C2HCl5 (Pnma, #62), uniaxial strain ∥ [001]: +1.6%
functional: rVV10
average electron effective mass: 1.96 m0

Na2PdO3 (C2/m)
functional: PBEsol
average electron effective mass: 1.34 m0

Y3ScO6 (R-3, #148)
functional: PBEsol
average electron effective mass: 0.55 m0

krypton (P63/mmc, #194)
functional: LDA (VWN)
average electron effective mass: 0.52 m0
experiment: Kr (solid, Fm-3m): electron mass = 0.5 m_e (from Wannier series of methyl iodide impurity, impurity absorption spectra)

MgCdZnTe3 (P63mc, #186)
functional: GLLB-SC
average electron effective mass: 0.12 m0

Ga3Al5PAs7 (R3m), on the lattice of In3Al5PAs7
functional: r2SCAN
average electron effective mass: 0.08 m0

Ba2PbTe3 (P-3m1, #164), (0001) plane strained biaxially by +1%
functional: TPSS
average electron effective mass: 0.27 m0

NiAs-type BaO (P63/mmc)
functional: LDA
average electron effective mass: 0.51 m0
experiment: BaO (phase not stated): electron mass = 0.86 m_e (500 to 700 K, polaron, Hall mobility)

C4H9Cl2F3O3PSeSb (P21/c, #14)
functional: r2SCAN+D3(BJ)-ATM
average electron effective mass: 2.32 m0

Mg3Zn3Se5Te (P3m1, #156)
functional: PBEsol
average electron effective mass: 0.14 m0

FrRb2TaTe4 (I-42m, #121)
functional: SOGGA11
average electron effective mass: 0.96 m0

AgHS (Aem2, #39)
functional: rSCAN
average electron effective mass: 0.49 m0